Calculated properties

omega-RhCu₂Al₇, (102) surface plane by r2SCAN → surface formation energy 1.43 J/m²
TbFe₆Sn₆ in Cmcm, No. 63 by r2SCAN → shear modulus G 66 GPa, Young's modulus (Y) 163 GPa
AgSnF₆ in P1̄, No. 2 by Boltzmann equation in the hybrid HSE06 → ratio of coherences' conductivity κ_C to total lattice thermal conductivity at room temperature (Boltzmann equation, HSE06) 18.53 %, HSE06 average phonon linewidth-to-frequency ratio at room temperature 6.2 %
chromium(III) vanadate-III, temperature: 300 by Boltzmann equation in r²SCAN (remark: without scattering by spins) → κ_l,avg (300 K, phonon BTE, r2SCAN) 27.63 W m⁻¹ K⁻¹, κ_lat along the lowest-conductivity axis (T = 300 K, BTE, r²SCAN) 26.10 W m⁻¹ K⁻¹, κ_L,max/κ_L,min at room temperature (r2SCAN, BTE) 1.10